{"compound": "amorphous multicomponent oxide with In, Ga and Zn cations in a mole ratio of 1:4:1", "system": "Ga atom (bonded to 4 O at 1.82 to 1.90 Å) (the lower in coupling of 2 such), no defects, quench #7", "method": "HSE06 on r2SCAN geometries", "remark": "such values missed their lab check; a learned potential made the glass", "nuclear quadrupole coupling constant C_Q of ⁷¹Ga [MHz]": -12.0}
{"compound": "amorphous InGaO_x (In/Ga = 1/5)", "system": "Ga atom (bonded to 4 O at 1.80 to 1.94 Å) (the higher in coupling of 2 such), no defects, quench #5", "method": "HSE06 on r2SCAN geometries", "remark": "such values missed their lab check; a learned potential made the glass", "nuclear quadrupole coupling constant C_Q of ⁷¹Ga [MHz]": 23.5}
{"compound": "amorphous GaZnO_x (Ga/Zn = 2/1)", "system": "Ga atom (with a share of the trapped electrons; neighbours O at 1.87, 1.89 and 1.91 Å; nearest metal Ga at 2.42 Å; 1.74 Å from the defect) at an O vacancy holding one H (charge -1; as H on metal; the missing O was bonded to 3 Ga; nearest metals Ga at 1.5 Å, Ga at 1.7 Å, Ga at 2.1 Å, Zn at 3.6 Å and Ga at 3.6 Å)", "method": "LAK on r2SCAN geometries", "remark": "such values missed their lab check; a learned potential made the glass; metals trap two of the electrons", "nuclear quadrupole coupling constant C_Q of ⁷¹Ga [MHz]": -19.6, "quadrupole asymmetry parameter η": 0.39}
{"compound": "amorphous In-Ga oxide (In:Ga = 1:2)", "system": "Ga atom (bonded to 4 O at 1.77 to 1.89 Å), defect-free, quenched sample 5", "method": "HSE06 on r2SCAN geometries", "remark": "such values missed their lab check; a learned potential made the glass; the sign means little, as η is near 1", "nuclear quadrupole coupling constant C_Q of ⁷¹Ga [MHz]": -22.8}
{"compound": "amorphous GaZnO_x (Ga/Zn = 5/1)", "system": "Ga atom (bonded to 4 O; 3.56 Å from the defect) at interstitial H (charge +1; as a hydroxyl; nearest metals Ga at 2.4 Å, Ga at 2.4 Å, Ga at 2.6 Å, Zn at 2.7 Å and Zn at 3.1 Å)", "method": "HSE06 on r2SCAN geometries", "remark": "such values missed their lab check; a learned potential made the glass", "nuclear quadrupole coupling constant C_Q of ⁷¹Ga [MHz]": 21.5}